First-principles data

* Hf5SnSe12 (F222): LDA (remark: doubtful: it includes the strain energy of another functional's geometry) mixing enthalpy with respect to Fdd2 SnSe2 and Fdd2 HfSe2 25.41 meV atom⁻¹